First-principles data

Hf2ZrS6 [No. 8] (+1% uniaxial strain along [100]) was studied in HSE06 hybrid DFT, where its calculated direct band gap equals 1.952 eV, its ΔE vs. the undeformed cell equals 0.629 meV per atom and its tension-positive uniaxial stress equals 0.861 GPa.